With r²SCAN, we obtain for cubic AsSe (arsenic monoselenide) (F-43m) (pressurized to 4.5 GPa) (remark: doubtful: it includes the strain energy of another functional's geometry) a H − H(Cmc21) of 513.4 meV/atom.